We ran AM05 on tetragonal Ag5Cu (space group P4/mmm) (remark: without LO-TO splitting) and found that its highest zone-center phonon frequency is 213 cm-1.